Computed values

Formula; Space group; System; Functional; Remark; Result
antifluorite Li2S(110); Fm-3m; 6.0 Å slab; HSE06@PBE; -; calculated direct band gap 4.261 eV
powellite (CaMoO4); -; (001) face, 11.6 Å slab; PBE; -; VBM depth below vacuum 7.48 eV
Pt2GeSi(100); Pmn21; 7.3 Å slab; RPBE; -; E_vac − EF 4.64 eV
TiPdSi2(010); P21/m; 3.5 Å slab; PBEsol; -; E_vac − EF 4.60 eV
TaNbP4(010); Cm; 8.1 Å slab; PET-MAD-S 1.6 (machine-learned potential); -; surface energy per unit area 2.05 J m-2
monoclinic ZrO2(001); P21/c; 5.2 Å slab; PBEsol; -; VBM depth below vacuum 7.13 eV
Zr3TiSe8; Pmm2; sheet, thickness of 2 layers; LDA; doubtful; CBM depth below vacuum 5.73 eV
WMoSe2Te2; P3m1; neutral Mo self-interstitial (Mo_i), pure-element reservoirs, 24-atom supercell; rev-vdW-DF2; -; E_form 4.76 eV
Ge2SiN4; Pm; Al on the Ge site (Al_Ge) (site 3 of 4), substituted fraction x = 1/12; HSE06; -; "calculated width of the largest electronic gap close to EF 3.439 eV; calculated energy of the lowest unoccupied state relative to the highest occupied state 0.000 eV; M_tot per cell 1 μ_B; maximum local spin moment 0.335 μ_B"
In2AsP; P3m1; -; SevenNet-0 (machine-learned potential); -; bulk modulus B 51 GPa
Ga2SeS; R3m; sheet, 1-layer slab; HSE06@PBE; doubtful; VBM depth below vacuum 6.39 eV
rutile GeO2(100); P42/mnm; 6.6 Å slab; PBE; -; VBM depth below vacuum 8.37 eV
GeSi5; P21/m; -; PBEsol; doubtful; CBM effective mass 0.26 mₑ
WCr2P3(11-20); P-6m2; 9.3 Å slab; PBE; doubtful: it includes the strain energy of another functional's geometry; surface energy per unit area 2.41 J m-2
InGaZnO4; R3m; N on the O site (N_O) (next to 3 In and 1 Zn), N doping level: 6.25%; PBEsol; -; "unit-cell parameter a 3.317 Å; length of lattice vector c 25.89 Å; average of the 4 shortest interatomic distances from the doping site 2.128 Å; per-atom volume change ΔV/V0 0.320 %"
Ta2BP; R-3m; (11-20) surface, 10.0 Å film; PBE; -; E_vac − EF 4.43 eV
NbSe2; P63/mmc; sheet, thickness of 3 layers; PBE+D3(BJ); -; near-Fermi-level density of states (DOS, window half-width ≈ 0.2 eV) 0.894 states/eV per atom
SrMgSe2; R-3m; Br substituting for Se, under -1.5% of biaxial strain in the (0001) plane ({111} on the underlying cubic axes), 25% Br; LDA; doubtful; "M_tot per cell 0.103 μ_B; maximum local spin moment 0.060 μ_B"
BaFe2P2O8; P-1; (100) surface, 12.1 Å film; PBE; -; surface energy per unit area 0.41 J m-2
SnGe7; Pmm2; Bi substituting for Sn, 1 in 4; rev-vdW-DF2; doubtful: it includes the strain energy of another functional's geometry; ΔE_sub 0.71 eV
SnSeS; P2/m; -; r2SCAN+D3(BJ); -; "calculated density 5.147 g/cc; mean NN distance 2.622 Å; average nearest-neighbor distance around S (CN = 3) 2.592 Å; average nearest-neighbor distance around Se (CN = 3) 2.689 Å"
InSb; -; (110) film, ~9 Å thick, outermost Sb replaced by As; HSE06; -; calculated direct band gap 1.102 eV
AlInN2; P3m1; -; PBE; -; "calculated density 5.324 g/cc; mean NN distance 1.969 Å; average nearest-neighbor distance around Al (CN = 4) 1.973 Å; average nearest-neighbor distance around In (CN = 4) 2.133 Å"
GaAl3Sb2As2; Amm2; -; revPBE; doubtful: it includes the strain energy of another functional's geometry; ΔEf -0.28 eV/atom
FeCoNi; Imm2; (010) surface, 7.0 Å film; PBEsol; -; E_vac − EF 4.73 eV
Si2SnGe; P4/mmm; -; r2SCAN; -; volume per atom 20.1 Å³/atom
Ca3Au; Pnma; (010) surface, 14.6 Å film; r2SCAN; -; near-Fermi-level density of states (DOS, window half-width ≈ 0.2 eV) 0.822 states/eV per atom
Al3NPAs(11-20); P3m1; 5.5 Å slab; r2SCAN; -; VBM depth below vacuum 5.44 eV
Ti5Al; P-62m; -; EAM (force field); doubtful: the cell and its end members may not have kept one structure; ΔE_mix vs. P63/mmc Ti and P63/mmc Al -189.4 meV per atom
MnP-type WP(001); -; 12.5 Å slab; PBEsol; -; near-Fermi-level density of states (DOS, window half-width ≈ 0.2 eV) 0.533 states/eV per atom
C15 YAl2; -; neutral Y antisite on the Al site (Y_Al), 24 atoms/cell; BLYP; -; near-Fermi-level density of states (DOS, window half-width ≈ 0.4 eV) 0.571 states/eV per atom
stannite Cu2HgSnSe4; I-42m; neutral Se-on-Sn antisite, 32-atom cell, from the pure elements; PBEsol; doubtful; E_form 1.97 eV